First-principles data

With r²SCAN, we obtain for cubic Ru2FeSn in Fm-3m, #225 a calculated energy gap of 0.00 eV.

With HSE, we obtain for cubic AcAlO3 in Pm-3m, #221 a calculated energy gap of 5.59 eV.

Calculations on monoclinic LiHgB3O6 in C2/m, #12 with HSE yield a calculated energy gap of 4.77 eV.

Calculations on orthorhombic TiVB2 in Amm2, #38 with r²SCAN yield a calculated energy gap of 0.00 eV.

Calculations on monoclinic Ag2TeBr6 in C2/m, #12 with HSE yield a calculated energy gap of 2.68 eV.

With DD-r2SCANH with spin-orbit coupling, we obtain for NaAlSeS in Pna21 a calculated energy gap of 5.17 eV.

Calculations on trigonal Mn2TiS6 in P-3m1, #164 with HSE yield a calculated energy gap of 0.46 eV.

With HSE, we obtain for Rb2PtH3I3 in P31m a calculated energy gap of 4.09 eV.

With r²SCAN, we obtain for tetragonal Sc2WO6 in P4_2/mnm, #136 a calculated energy gap of 2.91 eV.

With r2SCAN+rVV10, we obtain for monoclinic ZnBeBr7Cl in C2/c, #15 a calculated energy gap of 1.83 eV.

With HSE, we obtain for rhombohedral Ba2Mg(BO3)2 in R-3m, #166 a calculated energy gap of 6.55 eV.

Calculations on orthorhombic CuHgSCl in Pmma, #51 with HSE yield a calculated energy gap of 2.02 eV. Experiment gives CuHgSCl (orthorhombic) a band gap of 1.52 eV (298 K).

With r²SCAN, we obtain for cubic PaNiSn in F-43m, #216 a calculated energy gap of 0.00 eV.

Calculations on monoclinic Th3O5Br2 in C2/m, #12 with r²SCAN yield a calculated energy gap of 3.58 eV.

Calculations on cubic Tl2CuScBr6 in Fm-3m, #225 with HSE yield a calculated energy gap of 3.36 eV.

With HSE, we obtain for SnBr2 in Pnma a calculated energy gap of 3.14 eV. Experiment gives SnBr2 (Pnma) a band gap of 3.4 eV.